Calculated properties

La3Mn2C6 [P63/m] | r2SCAN | calculated bandgap: 0.00 eV
intermetallic CaLa6Y5 [C2/m] | r2SCAN | mean net atomic charge of Ca from Bader analysis: 1.07 e | mean net atomic charge of La from Bader analysis: -0.17 e | mean net atomic charge of Y from Bader analysis: -0.01 e